{"compound": "bare (101) surface of anatase TiO2", "system": "S atom (bonded to 2 C, and to Ti of the surface) of intact adsorbed thiophene, coverage 0.86 per nm²", "method": "r2SCAN ΔSCF on r2SCAN+rVV10 geometries", "remark": "its lab check passed, but had no case like this", "BE(S 2p3/2) relative to E_vac of the surface prior to adsorption (single-line experimental calibration) [eV]": 169.48}
{"compound": "gas-phase protolysis Sc(Me-amd)Cp2 + CH3OH → Sc(CH3O)Cp2 + HMe-amd", "system": "HMe-amd: N,N'-dimethylacetamidine, Me-amd: N,N'-dimethylacetamidinate", "method": "transition-state theory with Eckart tunneling on r2SCAN-D4//ωB97X-D3(BJ)", "remark": "the same calculation in ωB97M-V missed its lab check on rates; overstated, as the saddle lies below the reactants", "log10 of the high-pressure-limit rate constant (cm³ molecule⁻¹ s⁻¹) at 100 °C": -14.2, "log10 of the high-pressure-limit rate constant (cm³ molecule⁻¹ s⁻¹) at 200 °C": -14.5, "log10 of the high-pressure-limit rate constant (cm³ molecule⁻¹ s⁻¹) at 300 °C": -14.7, "log10 of the high-pressure-limit rate constant (cm³ molecule⁻¹ s⁻¹) at 400 °C": -14.8}
{"compound": "Zn monomer on Cu(110)", "method": "r2SCAN+rVV10", "shortest adatom–Cu bond length at the global-minimum site [Å]": 2.39, "adatom height at the lowest-energy site, relative to the outermost atom of the clean surface [Å]": 1.17, "Bader charge at the most stable site [e]": 0.15, "abs(m_s) of the adatom from Hirshfeld partitioning, lowest-energy adsorption site [μB]": 0.00}
{"compound": "polar orthorhombic (Pca21) HfO2 with Sc on 6.25% of the cation sites and Mo on 3.12% of the cation sites", "system": "stress-free, one quasi-random Hf29Sc2MoO64 cell", "method": "r2SCAN+rVV10", "mean Sc charge state from Bader partitioning, positive for electron loss [e]": 2.13, "mean Hf charge state from Bader partitioning, positive for electron loss [e]": 2.73, "mean Mo charge state from Bader partitioning, positive for electron loss [e]": 2.86, "mean O charge state from Bader partitioning, positive for electron loss [e]": -1.35}
{"compound": "hexagonal AlCV2", "space_group": "P63/mmc", "system": "interstitial Be (Be(i))", "method": "optB86b-vdW on r2SCAN geometries", "remark": "not checked against measurements", "solution energy of Be relative to bulk Be [eV]": 1.81}
{"compound": "the reaction Si3H8* → SiH3SiH2SiH2* + H* on Ni/Si-terminated NiSi(111) precovered with 1.7 CH2CHCH2 per nm²", "system": "1.16 nm² cell", "method": "harmonic transition-state theory on optB88-vdW//rev-vdW-DF2", "remark": "the same calculation in rev-vdW-DF2 missed its lab check on clean surfaces' barriers; the saddle has no imaginary mode on a rigid slab; any barrier to entering the layer is left out; the saddle is mainly another motion than the bond's breaking", "log10(s_r) at 300 °C, with s_r the reactive sticking coefficient without blocking by the layer": -0.1}
{"compound": "OH-bearing amorphous HfO2 with 6.7 OH per nm²", "system": "recoil ejection of Hf from the surface, kick along the outward normal to the Hf atom, which has 7 Hf-O bonds to the surface and lies 4.27 Å below the highest atom, 1.19 nm² cell at 0 K, one trajectory after a recoil of 27.55 eV, the departing fragment being the kicked atoms with any ligands that hung on them, less any that have broken away", "method": "r2SCAN molecular dynamics", "remark": "a learned potential made the glass", "kinetic energy of the departing fragment along the surface normal at t = 221.8 fs [eV]": 3.83, "kinetic energy of the departing fragment along the surface normal at t = 248.8 fs [eV]": 2.38}
{"compound": "sapphire (Al2O3)", "system": "Ca at the Al position next to C at the O position (CaAl–CO), charge -1, spin 1, about C1 symmetry, nucleus: Al with 5 O at 1.85 to 1.98 Å and 1 C at 2.08 Å, 2.08 Å from the atom with the most spin", "method": "DFT-HSE06", "²⁷Al quadrupolar coupling constant [MHz]": -3.46, "η_Q": 0.57, "spin density integrated over the atom's Voronoi cell [electrons]": 0.063, "s-orbital spin population in the atom's PAW sphere [electrons]": 0.009, "integrated p spin density inside the atomic PAW sphere [electrons]": 0.020, "d-orbital spin population in the atom's PAW sphere [electrons]": 0.014}
{"compound": "amorphous In-Zn oxide (In:Zn = 1:3)", "system": "O atom (bonded to 1 In and 3 Zn at 1.92 to 2.13 Å), defect-free, quenched sample 6", "method": "DFT-r2SCAN", "remark": "such values missed their lab check; a learned potential made the glass; the sign means little, as η is near 1", "¹⁷O NMR quadrupolar coupling parameter C_Q [MHz]": 1.93, "asymmetry parameter η of the electric field gradient tensor": 0.99}
{"compound": "a-CaMgSi2O6", "system": "one N2 molecule, at one cell's bottleneck, in a ring of 2 Ca, 1 Mg, 4 Si and 7 O atoms, centred 2.17 Å from the nearest atom of the undisturbed glass, closest contact N to O 2.43 Å", "method": "PBE0-D3(BJ) on r2SCAN+rVV10 geometries", "remark": "not checked against measurements; a learned potential made the glass; bonds of the glass change", "permeation barrier (highest point on the lowest-barrier path through the glass, relative to the free gas) [eV]": 1.80, "energy barrier for diffusion along the easiest path through the glass (highest point minus lowest-energy site) [eV]": 2.13}
{"compound": "homogeneous gas reaction SiH(CH3)3 + CH3 → SiH(CH2)(CH3)2 + CH4 (abstraction route)", "method": "transition-state theory with Eckart tunneling on r2SCAN-D4//ωB97X-D3(BJ)", "log10 of the high-pressure-limit rate constant (cm³ molecule⁻¹ s⁻¹) at 100 °C": -16.9, "log10 of the high-pressure-limit rate constant (cm³ molecule⁻¹ s⁻¹) at 200 °C": -16.1, "log10 of the high-pressure-limit rate constant (cm³ molecule⁻¹ s⁻¹) at 300 °C": -15.5, "log10 of the high-pressure-limit rate constant (cm³ molecule⁻¹ s⁻¹) at 400 °C": -15.1}
{"compound": "MoC", "space_group": "P-6m2", "system": "Y migration by the vacancy mechanism, on Mo's site, paired with a vacancy of Mo", "method": "optB86b-vdW on r2SCAN geometries", "remark": "not checked against measurements", "solute–vacancy binding energy (positive = attractive) [eV]": 1.23}
{"compound": "fivefold-coordinated site on GaF3(01-12)", "system": "ligand transfer F* + Ga(CH3)3 → CH3* + GaF(CH3)2, which hands CH3 to a top Ga atom (originally bonded to 5 F), 2.01 nm² cell", "method": "HSE06-D3(BJ)//r2SCAN+rVV10", "remark": "r2SCAN+rVV10 missed its lab check on barriers; a more strongly bound state lies off this path; no saddle was found", "overall barrier height with desorption, max(E_j − E_i) for state j after state i [eV]": 2.14}
{"compound": "amorphous InZnO_x (In/Zn = 2/1)", "system": "In atom (bonded to 5 O; 3.99 Å from the defect) at an O vacancy (charge +2; the missing O was bonded to 3 In and 1 Zn; nearest metals In at 2.3 Å, In at 2.5 Å, In at 2.6 Å, In at 2.8 Å and Zn at 2.9 Å)", "method": "HSE06 on r2SCAN geometries", "remark": "such values missed their lab check, which had only other elements; a learned potential made the glass; includes a lasting rearrangement of the glass", "¹¹⁵In NQCC (C_Q) [MHz]": 229}
{"compound": "third transition state in the aqueous cleavage of the Si-Si bond of Si(SiH3)F2-SiH3 (a cluster model of silicon) by F⁻", "system": "4 further explicit waters, etchant at 1 mol/L, associative path; at this point: Si-O forms and 2 H transfers", "method": "ωB97M-V/SMD//B3LYP-D4", "IAO net charge q(Si) of the central atom [e]": 1.65, "IAO charge q(Si) of the leaving atom [e]": -0.08, "Wiberg bond index of the forming Si–O bond": 0.38}
{"compound": "adsorbate-free Ru(0001)", "system": "band of the bend of CH bonded to two C, Pt and Ru (mixed with the twist of CH2 bonded to C and Ru; the 3rd highest in wavenumber of 8 such; one mode per cell) at the reacting site after the step Pt(MeCp)Me3 → C9H15Pt* + H* (Pt(MeCp)Me3 dissociates at a C-H bond of the ring's methyl), 1.0 nm² cell", "method": "rev-vdW-DF2", "remark": "not checked against measurements; the product may have lower forms", "IR band intensity per simulation cell (electric field along the surface normal) [km/mol]": 0.0}